DFT results

Compound  System  Functional  Remark  Vibrational frequency in the harmonic approximation [cm^-1]
hydrogen-terminated germanium (100)-(2×1) with one hydrogen atom at each end of every dimer  band of the skeletal bend at N bonded to two C and Hf (mixed with the skeletal bend at Hf bonded to Ge and three N; torsion of CH3 bonded to N; one mode per cell) at the reacting site after the step Ge-H* + Hf(NMe2)4 → Ge-Hf(NMe2)3* + HNMe2, cell area 1.3 nm²  r2SCAN+rVV10  the product may have lower forms  300